DFT results

adsorbate-free Si(001)-(2x1), band of the bend of SiH bonded to three Si (2 modes per cell) at the reacting site after the step SiH3CH3(g) → SiH2CH3* + H* (at neighbouring atoms of two dimers in one row (bare Si and bare Ge)), 2.4 nm² cell by PBEsol (remark: not checked against measurements; the product may have lower forms) => infrared intensity (per cell, field normal to the surface) 0.1 km/mol
α-cristobalite SiO2(101) at a coverage of 4.9 NH2 nm⁻², band of the antisymmetric C-H stretch of CH3 bonded to Si (6 modes per cell) at the reacting site after the step N-H* + SiMe3(NMe2) → N-SiMe3* + HNMe2, 1.6 nm² cell by PBEsol (remark: not checked against measurements; one of several forms of this termination; the product may have lower forms; rough, from few k-points) => infrared intensity (per cell, summed over both in-plane directions) 41 km/mol
NH2/NH-terminated β-Si3N4(0001) (6.0 NH2 nm⁻², 6.0 NH nm⁻²), band of the N-H stretch of hydrogen-bonded NH2 bonded to two Si (the higher in wavenumber of 2 such; one mode per cell) at the reacting site before the step N-MoF5* + N2H4 → N-MoF4(NHNH2)* + HF (earlier: MoF6 binds at N-H and loses F as HF; one surface proton had also moved), 1.5 nm² cell by PBEsol (remark: not checked against measurements; rough, from few k-points) => infrared intensity (per cell, summed over both in-plane directions) 930 km/mol